YMo2Al4 [I4/mmm]
functional: linear response in r2SCAN
λ: 0.26

Ga2Se5 [I4/m], (110) surface
functional: r2SCAN meta-GGA
γ_surf: 0.17 J/m²

LiRuO2 [C2/m], gap: own, wavelength: 248, period: 100, width: 30, height: 150
functional: Meep, on r2SCAN
polarization extinction ratio (PER) of the wire grid at 248 nm: 7.8 dB
transmittance of the wire-grid polariser at a wavelength of 248 nm: 76 %

BaY2O4 [Pnma]
functional: r2SCAN, at 300 K with vibrations
V(300 K) from r2SCAN with phonon contributions: 15.75 Å³/atom

Ba2Ge2Te5 [Pna21]
functional: r2SCAN meta-GGA
lattice thermal conductivity κ_a at 300 K from r2SCAN BTE calculations: 0.62 W/mK
lattice thermal cond. κ_latt ∥ b (T = 300 K, r2SCAN, Boltzmann eq.): 0.63 W/mK
κ_L,c(300 K) from DFT (r2SCAN) + phonon BTE: 0.69 W/mK
thermal-conductivity-weighted median phonon mean free path at 300 K from r2SCAN BTE calculations: 21.7 nm
isotope-pure κ_ph at T = 300 K, averaged over directions (BTE, r2SCAN): 0.66 W/mK
4-phonon to total scattering rate ratio for heat-carrying modes (phonon BTE, r2SCAN, 300 K): 6.5 %

WSi [P4/nmm]
functional: r2SCAN meta-GGA
formation enthalpy: -0.23 eV per atom

Mg2InPN4 [Pmn21]
functional: HSE06 hybrid DFT
formation enthalpy: -0.74 eV per atom

MgHgSi2P4 [I-4], temperature: 300
functional: HSE06 hybrid DFT
κ_ph at 300 K along the most thermally conductive direction, from the BTE at the HSE06 level: 7.68 W/mK
isotropic average of κ_l at 300 K in the absence of isotopic disorder (HSE06 Boltzmann transport calculation): 7.67 W/mK
4-phonon scattering normalised by total scattering for heat-transporting modes at 300 K (phonon Boltzmann equation, HSE06 hybrid DFT): 17.5 %
Λ_50 at 300 K (phonon BTE, HSE06): 163.6 nm
BTE-calculated a-axis lattice thermal conductivity κ_L at T = 300 K at the HSE06 level: 7.68 W/mK
bb component of the lattice thermal conductivity tensor at 300 K (BTE with HSE06 force constants): 7.68 W/mK

TiWCu [P4/nmm]
functional: r2SCAN meta-GGA
ρ_calc: 11.21 g cm⁻³
ΔE vs. competing phases: -8 meV atom⁻¹
cohesion energy: 5.64 eV per atom
electronic DOS g(E_F): 0.51 per eV per atom

hexagonal close-packed zirconium, (11-22) surface
functional: r2SCAN meta-GGA
WF: 3.54 eV
measured: Zr (P63/mmc): work function = 4.21 eV (polycrystal, thermionic)

Ni2Ge3O8 [C2/m]
functional: Boltzmann equation in r2SCAN+U
remark: without scattering by spins
lattice thermal conductivity anisotropy κ_max/κ_min at 300 K (r2SCAN+U, BTE): 1.68
minimum over directions of the lattice thermal conductivity κ_l at 300 K from Boltzmann transport using r2SCAN with a Hubbard U correction: 13.66 W/mK
Tr(κ_ph)/3 at 300 K from the phonon Boltzmann equation at the r2SCAN+U level: 18.55 W/mK
average lattice thermal conductivity at 300 K for a grain size of 50 nm (r2SCAN+U): 7.3 W/mK

Mn2Ga3 [P4/m]
functional: r2SCAN meta-GGA
ρ_calc: 7.35 g cm⁻³
ΔE vs. competing phases: 28 meV atom⁻¹
cohesion energy: 3.17 eV per atom
electronic DOS g(E_F): 0.30 per eV per atom

CsAgThS3 [Cmcm], temperature: 300
functional: HSE06 hybrid DFT
BTE-predicted c-direction phonon thermal conductivity κ_ph at 300 K in HSE06: 1.46 W/mK

Mn2FeTaO6 [R3], (10-14) surface
functional: r2SCAN meta-GGA
remark: may be polar
γ_surf: 1.07 J/m²

BaSr11Al4O16F4 [P422]
functional: r2SCAN+rVV10
net spin moment: 0.00 μB/atom

Y3AlO6 [Cmc21]
functional: r2SCAN meta-GGA
bulk modulus B: 152 GPa

CaP (calcium monophosphide) [P-62m]
functional: a model fitted to full electron-phonon transport (PBEsol, on bands fitted to HSE06's, with spin-orbit coupling)
highest direction-averaged hole power factor (PF), modeled by a fit to full matrix elements: 5.9 μW/(cm K²)

Ca3Ga2Ge4O14 [C2], temperature: 300
functional: Boltzmann equation in PBEsol
average lattice thermal conductivity at 300 K from the Boltzmann transport equation (PBEsol): 1.21 W/mK
lowest directional κ_L at 300 K from the PBEsol phonon Boltzmann transport equation: 1.07 W/mK
ratio of highest to lowest directional lattice thermal conductivity at 300 K from the Boltzmann transport equation with PBEsol: 1.31
mean frequency-normalised phonon broadening at 300 K from Boltzmann transport with the PBEsol functional: 6.55 %
relative contribution of phonon coherences to the lattice thermal conductivity at 300 K (BTE, PBEsol): 62.98 %

ilmenite-type cadmium metastannate
functional: r2SCAN, without spin-orbit coupling, over all directions
m_e*: 0.21 m0

Sr2LuBiO6 [P21/c]
functional: HSE06 hybrid DFT
theoretical band-gap energy: 3.77 eV

Nb5Al [Cmmm], (131) surface
functional: r2SCAN meta-GGA
WF: 4.53 eV

GaSiP [R3m]
functional: Boltzmann equation in r2SCAN
Wigner coherence term as a fraction of the total lattice thermal conductivity at 300 K (r2SCAN, Boltzmann transport): 0.14 %
κ_L,max/κ_L,min at 300 K (r2SCAN, BTE): 1.46
minimum principal component of κ_ph(300 K) from the BTE at the r²SCAN level: 42.38 W/mK
mean ratio of phonon line width to phonon frequency at 300 K (DFT-BTE, r2SCAN): 0.52 %
average lattice thermal conductivity at 300 K (r2SCAN): 55.43 W/mK

2H-molybdenum diselenide
functional: HSE06 hybrid DFT
theoretical band-gap energy: 1.47 eV
measured: band gap = 1.1 eV (2H, indirect)

Bi2OS2 [C2/m]
functional: strained cells' stresses (r2SCAN+rVV10)
longitudinal modulus M passed to AMSET: 55 GPa

Cd3ZnS4 [I-42m], temperature: 300, mass of: S, mass: 79.0
functional: Boltzmann equation in r2SCAN+rVV10, with S's mass set to 79
directionally averaged κ_L at 300 K from the r2SCAN phonon BTE with one element's mass altered: 5.97 W/mK
lattice thermal conductivity along the most conductive direction at 300 K (BTE, r2SCAN, atomic mass of one element changed): 6.15 W/mK
smallest principal component of the lattice thermal conductivity tensor at 300 K from the Boltzmann transport equation with r²SCAN and a modified mass for one element: 5.62 W/mK
κ_lat anisotropy ratio (max/min) at 300 K from the r2SCAN phonon BTE with mass substitution on a single element: 1.09
κ_lat (avg., isotopically pure, 300 K, r2SCAN-BTE, mass of one element modified): 6.05 W/mK
mean relative phonon linewidth at 300 K (BTE, r2SCAN, one element's mass changed): 1.93 %

TmRhGe [Pnma]
functional: r2SCAN meta-GGA
bulk modulus B: 136 GPa

BeAl2SiN4 [Pc], temperature: 300
functional: HSE06 hybrid DFT
BTE-predicted c-direction phonon thermal conductivity κ_ph at 300 K in HSE06: 127.32 W/mK

ilmenite-type manganese metagermanate, (0001) surface
functional: r2SCAN+U
γ_surf: 0.81 J/m²

KIrSi [P4/nmm]
functional: optB86b-vdW
ρ_calc: 6.27 g cm⁻³
ΔE vs. competing phases: 9 meV atom⁻¹
electronic DOS g(E_F): 0.14 per eV per atom

Cd2ZnSe2S [Cmc21]
functional: r2SCAN meta-GGA
ρ_calc: 5.23 g cm⁻³
ΔE vs. competing phases: 24 meV atom⁻¹
cohesion energy: 2.75 eV per atom

ScNbGaC [P63mc]
functional: isotropic Eliashberg theory in r2SCAN
r2SCAN superconducting transition temperature from isotropic Eliashberg theory: 0.0 K

Mg4Mo2O9 [P-3c1]
functional: HSE06 hybrid DFT
theoretical band-gap energy: 1.46 eV